Simulation summary

Within hybrid DFT (HSE06), CoBiS3 [Pnma] is found to have a theoretical least direct gap of 1.67 eV.
Within DFT (r2SCAN), MnLi2N3 [Cmc2_1] is found to have a magnetic moment of 0.00 μB/atom.
Within DFT (r2SCAN), KCr5S8 [C2/m] is found to have a density of 3.55 g/cm³, an energy above competing phases of -8 meV/atom and a cohesive energy of 4.14 eV/atom.
Within hybrid DFT (HSE06), AlLiNaSb [F-43m] is found to have a theoretical band gap of 0.00 eV.
Pb3IF5 [P4/n] was studied in DFT-PBE, where its theoretical band gap equals 2.96 eV.
Fe3Co4Al [R-3m] was studied in DFT (r2SCAN), where its largest atomic moment equals 3.07 μB, its magnetisation equals 1.91 T, its size of the spin polarisation at Fermi level equals 89 % and its lead of parallel spins over the best other order equals 101 meV per magnetic atom.
Within DFT (r2SCAN), MnZnCs2F6 [Fm-3m] is found to have a magnetic moment of 0.00 μB/atom.
Within DFT (r2SCAN), RhAu2MgO4 [C2/m] is found to have a magnetic moment of 0.00 μB/atom.
Within AFQMC on cohesion (with the RPA's size correction), CaZnH4 [I-42m] is found to have a cohesive energy by AFQMC of 2.41 eV per atom and a share of the cohesive energy that comes from correlation of 28 %.
Within DFT (r2SCAN), PdMnNdGe2 [I-4m2] (remark: 4f moments left out) is found to have a largest atomic moment of 3.83 μB, a magnetisation of 0.00 T, a size of the spin polarisation at Fermi level of 0.0 % and a lead of parallel spins over the best other order of -4.5 meV per magnetic atom.
Within DFT (r2SCAN), NaPt3SbTe5 [Cm] is found to have a volume of 30.5 Å³/atom.
Within DFT (r2SCAN), Li2AuSb [F-43m] is found to have a theoretical band gap of 0.00 eV.
CuRb2F4 [I4/mmm] was studied in DFT (r2SCAN), where its density equals 4.38 g/cm³, its energy above competing phases equals 20 meV/atom and its cohesive energy equals 3.80 eV/atom.
TlBr [I4_1md] was studied in PET-MAD, harmonic (on a structure that the potential relaxed and DFT didn't), where its lowest optical phonon at Γ (negative if imaginary) by a learned potential equals 23 cm⁻¹, its highest phonon at Γ without the LO shift by a learned potential equals 92 cm⁻¹, its lowest phonon among the waves that double the cell (negative if imaginary) by a learned potential equals -4 cm⁻¹ and its top of the phonon spectrum by a learned potential equals 121 cm⁻¹.
In the lab, Rb2S (Fm-3m) shows a formation enthalpy of -361 kJ/mol (298 K). Rb2S [P-62m] was studied in r2SCAN+rVV10, where its formation energy equals -1.22 eV/atom.
Re2P [Pnma] (spin-restricted) was studied in DFT (r2SCAN), where its formation energy equals -0.31 eV/atom.
Within DFT (r2SCAN), FeCaAs [Pnma] is found to have a volume of 19.7 Å³/atom.
LaOI [R-3m] was studied in r2SCAN+rVV10, where its formation energy equals -2.96 eV/atom.
Within r2SCAN+rVV10, tetragonal CuSrO2 is found to have a largest atomic moment of 0.46 μB, a magnetisation of 0.00 T and a lead of parallel spins over the best other order of -29 meV per magnetic atom.
Within DFT (r2SCAN), NiCrAs [P-62m] (spin-restricted) is found to have a shear modulus of 82 GPa and a Young's modulus of 217 GPa.
TiScFeS4 [Imma] was studied in DFT (r2SCAN), where its density equals 3.36 g/cm³, its energy above competing phases equals 39 meV/atom, its cohesive energy equals 5.09 eV/atom and its states at Fermi level equals 0.25 per eV per atom.
Within DFT (r2SCAN), TcTl3O5 [P6_3mc] is found to have a theoretical least direct gap of 1.32 eV.
NaOsO3 [P21/m] was studied in DFT-PBEsol, where its formation energy equals -1.35 eV/atom.
TiFeRb2O4 [Fddd] was studied in r2SCAN+U, where its formation energy equals -2.14 eV/atom.